HSE06+BSE gives CsHTe (P21/m, monoclinic) a binding energy of the lowest direct exciton of 1.233 eV.
HSE06+BSE gives ZnHfF6 (R-3, rhombohedral) a binding energy of the lowest direct exciton of 2.895 eV, an energy of the lowest bright exciton of 7.345 eV and a refractive index at 589 nm with excitons of 1.555.
HSE06+BSE gives alpha-anhydrous magnesium chloride a binding energy of the lowest direct exciton of 0.561 eV, an energy of the lowest bright exciton of 6.471 eV and a refractive index at 589 nm with excitons of 1.854. As measured, it has a refractive index of 1.675 (at 589 nm).
HSE06+BSE predicts that BaSrCaWO6 (F-43m, cubic) (using the BaSrCaSeO6 cell parameters) has a binding energy of the lowest direct exciton of 1.080 eV, an energy of the lowest bright exciton of 3.917 eV and a refractive index at 589 nm with excitons of 2.150.